Calculated properties

compound & symmetry & functional & ΔH$_f$ [eV per atom] & measured \\
\hline
orthorhombic Ag1 Rb2 S4 V1 & Fddd & PBEsol & -0.97 & - \\
AuCu3-type TmIn$_3$ & - & revTPSS & -0.45 & - \\
orthorhombic La2 S5 Zr1 & Pnma & PBEsol & -2.07 & - \\
Cr5B3 & I4/mcm & MACE-MPA-0 (a learned potential that was trained on PBE), at its own relaxed structure and not DFT's & -0.42 & formation enthalpy = -248.9 kJ/mol (tetragonal, 298 K) \\